* Sr3Au2In4 (C2/m): r2SCAN modulus of elasticity in shear 24.6 GPa, modulus of elasticity 62.5 GPa, transverse contraction ratio 0.27, ρ_calc 7.35 g cm⁻³, bulk modulus B 43.2 GPa, elastic anisotropy index Aᵁ 0.55
* Fe3Rh4Ga (P4/mmm): r2SCAN per-atom electron population of the occupied Fe(3d) states 6.4, occupied Fe 3d band centre relative to EF -4.05 eV, per-atom electron population of the occupied Rh(4d) states 8.4, occupied Rh 4d band centre relative to EF -3.35 eV, per-atom electron population of the occupied Ga(4s) states 1.2, occupied Ga 4s band centre relative to EF -7.84 eV
* GdCuGe (P6_3/mmc): r2SCAN modulus of elasticity in shear 58.6 GPa, modulus of elasticity 145 GPa, transverse contraction ratio 0.24, ρ_calc 8.30 g cm⁻³, bulk modulus B 89.9 GPa, elastic anisotropy index Aᵁ 0.44
* LaNiRhGaAs (P4/nmm): r2SCAN ρ_calc 8.25 g cm⁻³
* YCuMg30O32 (P4/mmm): r2SCAN average net Bader charge per Y atom 2.12 e, average net Bader charge per Cu atom 0.63 e, average net Bader charge per Mg atom 1.74 e, average net Bader charge per O atom -1.72 e
* La2Rh4Ge3Sb (P-4m2): r2SCAN modulus of elasticity in shear 48.1 GPa, modulus of elasticity 129 GPa, transverse contraction ratio 0.34, ρ_calc 8.83 g cm⁻³, bulk modulus B 136 GPa, elastic anisotropy index Aᵁ 0.26
* BaSrF2 (R-3m): r2SCAN ħω_p 1.34 eV, Fermi-surface rms average of vF 3.16 ×10⁵ m/s, ρλ 94.2 ×10⁻¹⁶ Ω m², lowest Drude plasma frequency 1.04 eV, highest plasma frequency ωp in any direction 1.47 eV, ρλ product along the best axis 81.5 ×10⁻¹⁶ Ω m²
* RbSrNpBr6 (P-31c): r2SCAN+rVV10 E_hull 70 meV atom⁻¹, cohesive energy 3.92 eV atom⁻¹, ρ_calc 4.11 g cm⁻³, formation energy E_f calculated with spin–orbit coupling (SOC) -2.044 eV atom⁻¹
* Pd9AuBi2 (P4/mmm): r2SCAN 400–700 nm absorption cross section per volume of a sphere in water in the small-particle limit 13 μm²/μm³, 700–1350 nm absorption cross section per volume of a sphere in water in the small-particle limit 3.0 μm²/μm³
* CdZnO2 (R3m): r2SCAN modulus of elasticity in shear 23.8 GPa, modulus of elasticity 67.0 GPa, transverse contraction ratio 0.41, ρ_calc 6.27 g cm⁻³, bulk modulus B 119 GPa, elastic anisotropy index Aᵁ 3.0
* BiSb7 (Pm): r2SCAN+rVV10 average net Bader charge per Bi atom 0.19 e, average net Bader charge per Sb atom -0.03 e
* SrCaNi10 (Pmmm): r2SCAN per-atom electron population of the occupied Ni(3d) states 8.9, occupied Ni 3d band centre relative to EF -1.86 eV
* Ca6CrN5 (P6_3/mcm): r2SCAN ab-plane hole mass 36 m_0, hole effective mass along [001] 27 m_0
* LaMgAuSn (F-43m): r2SCAN CIE 1976 lightness 83, CIE a* -2, colour coordinate b* 7, metric chroma C*ab 7
* HfZrRh2Cu2In2 (P-4m2): r2SCAN formation enthalpy -0.51 eV atom⁻¹
* FrTaCl6 (C2/c): r2SCAN+rVV10 E_hull 0.0 meV atom⁻¹, ρ_calc 4.42 g cm⁻³, formation energy E_f calculated with spin–orbit coupling (SOC) -1.907 eV atom⁻¹
* YTi2Ga4 (I4/mmm): r2SCAN principal EFG component Vzz at the Ga site -6.46 ×10²¹ V/m², electric field gradient asymmetry η at the gallium nucleus 0.39, Ga quadrupolar coupling magnitude 26.7 MHz, Ga NQR frequency ν_NQR (highest line) 13.7 MHz
* Sr8Ga2Ge (C2/m): r2SCAN per-atom electron population of the occupied Ge(4p) states 4.2, occupied Ge 4p band centre relative to EF -1.51 eV
* Ca2Pd15Ag2 (R-3m): r2SCAN formation enthalpy -0.23 eV atom⁻¹
* C11H11N3S2 (P-1): r2SCAN+rVV10 electron effective mass along a direction 14° from [001] 3.1 m_0, conduction-band effective mass at 23° from the a axis 6.2 m_0, conduction-band effective mass 11° off the ac-plane normal 20 m_0
* LiGd4AuO8 (Cmmm): r2SCAN dNN(Li–O) 1.95 Å, dNN(Au–O) 1.99 Å, dNN(Gd–O) 2.29 Å
* Na4Li2SnO5 (I4mm): r2SCAN volume 11.5 Å³ per atom
* Al2SbP (P-4m2): r2SCAN+rVV10 modulus of elasticity in shear 40.1 GPa, modulus of elasticity 101 GPa, transverse contraction ratio 0.26, ρ_calc 3.50 g cm⁻³, bulk modulus B 71.4 GPa, elastic anisotropy index Aᵁ 0.46
* Hf5NbFe4 (P4/mmm): r2SCAN volume dependence of the magnetic moment, ∂ln m/∂ln V 4.09, bulk modulus B 143 GPa